First-principles data

GaIn2AlN4 (I-4) was studied in PBEsol, where its Hill-averaged shear modulus G_H equals 78.81 GPa, its polycrystalline Young's modulus (Hill) equals 203.6 GPa, its elastic stiffness coefficient c11 equals 227.3 GPa, its elastic stiffness coefficient c12 equals 133.0 GPa and its elastic stiffness coefficient c13 equals 134.2 GPa.